TiN-gated HfO2/SiO2 bilayer (2.75 nm/0.4 nm) containing 2 cap-plane Al along with 3 O-plane and 4 contact-plane vacancies; PBEsol interface line-up with HSE06 oxide band edges; metal gate EWF: 5.12 eV